Formula, Symmetry, Case, Functional, Remark, Result
baddeleyite-type hafnia, -, "C-Lu pair (C_O–Lu_Hf), charge 0, spin 1/2, on the O site with 3 Hf at a mean 2.08 Å, about C1 symmetry, nucleus: O with 1 C at 1.47 Å and 3 Hf at 2.21 to 2.22 Å, 1.47 Å from the atom with the most spin", r2SCAN on HSE06 geometries, -, ¹⁷O quadrupole coupling constant -7.46 MHz; Voronoi spin population of the atom 0.070 electrons
MgO, Fm-3m, "N on O's site next to Na on Mg's site, charge +3, spin 1/2, about C1 symmetry, nucleus: O with 6 Mg at 1.89 to 2.22 Å, 2.98 Å from the atom with the most spin", r2SCAN on HSE06 geometries, -, ¹⁷O quadrupole coupling constant 0.41 MHz; Voronoi spin population of the atom 0.007 electrons
corundum (aluminum oxide), -, "La-Zr pair (La_Al–Zr_Al), charge -1, spin 1, about C1 symmetry, nucleus: O with 3 Al at 1.82 to 2.02 Å and 1 La at 2.42 Å, 3.35 Å from the atom with the most spin", r2SCAN on HSE06 geometries, -, ¹⁷O quadrupole coupling constant 3.25 MHz; Voronoi spin population of the atom 0.046 electrons
HfZrO4, Pc, "Al on Hf's site next to Y on Zr's site, polar orthorhombic phase, Hf and Zr in alternate (001) planes, charge -1, spin 1/2, about C1 symmetry, nucleus: O with 1 Al at 1.98 Å, 1 Hf at 2.05 Å and 1 Zr at 2.21 Å, 2.47 Å from the atom with the most spin", r2SCAN on HSE06 geometries, this charge is never the stable one, ¹⁷O quadrupole coupling constant -1.60 MHz; Voronoi spin population of the atom 0.137 electrons
monoclinic ZrO2, P21/c, "Ni on Zr's site, charge -1, spin 1/2, about C1 symmetry, nucleus: O with 1 Ni at 1.87 Å and 2 Zr at 2.06 to 2.14 Å, 1.87 Å from the atom with the most spin", r2SCAN on HSE06 geometries, -, ¹⁷O quadrupole coupling constant -5.64 MHz; Voronoi spin population of the atom -0.035 electrons
rutile germania, -, "W incorporated on the Ge sublattice (W_Ge), charge +1, spin 1/2, about D2h symmetry, nucleus: O with 3 Ge at 1.87 to 1.92 Å, 3.46 Å from the atom with the most spin, mean of 4 alike", r2SCAN on HSE06 geometries, -, ¹⁷O quadrupole coupling constant 7.95 MHz; Voronoi spin population of the atom 0.006 electrons
β-Ga2O3, C2/m, "Sr on Ga's site, charge +1, spin 1, on the Ga site with 6 O at a mean 2.00 Å, about Cs symmetry, nucleus: O with 3 Ga at 1.87 to 2.08 Å, 2.36 Å from the atom with the most spin, mean of 2 alike", DD-PBE0 on HSE06 geometries, "a lower, rearranged state exists; the sign means little, as η is near 1", ¹⁷O quadrupole coupling constant 3.29 MHz
hexagonal La2O3, P-3m1, "N on O's site next to a vacancy of La, charge -3, spin 1/2, on the O site with 6 La at a mean 2.73 Å, about C1 symmetry, nucleus: O with 4 La at 2.35 to 2.46 Å, 4.32 Å from the atom with the most spin", r2SCAN on HSE06 geometries, -, ¹⁷O quadrupole coupling constant -0.51 MHz; Voronoi spin population of the atom 0.004 electrons
rutile stannic oxide, -, "Co incorporated on the Sn sublattice (Co_Sn), charge 0, spin 1/2, about D2h symmetry, nucleus: O with 1 Co at 1.92 Å and 2 Sn at 2.11 Å, 1.92 Å from the atom with the most spin, mean of 2 alike", r2SCAN on HSE06 geometries, -, ¹⁷O quadrupole coupling constant 6.73 MHz; Voronoi spin population of the atom 0.052 electrons
cubic yttria, "Ia-3, No. 206", "Zr-O pair (Zr_Y–O_i), charge 0, spin 1/2, on the Y site with 6 O at a mean 2.28 Å, about C1 symmetry, nucleus: O with 4 Y at 2.23 to 2.32 Å, 2.82 Å from the atom with the most spin", r2SCAN on HSE06 geometries, this charge is never the stable one, ¹⁷O quadrupole coupling constant -0.77 MHz; Voronoi spin population of the atom 0.033 electrons